CH₃CCC(CH₃)O adsorbate on Mo(110) | rev-vdW-DF2 (remark: this method missed its lab check on binding energies) | Gibbs free energy change on adsorption (harmonic) at 200 °C and 10 Pa: -3.40 eV | Gibbs free energy change on adsorption (harmonic) at 300 °C and 10 Pa: -3.08 eV | Gibbs free energy change on adsorption (harmonic) at 400 °C and 10 Pa: -2.76 eV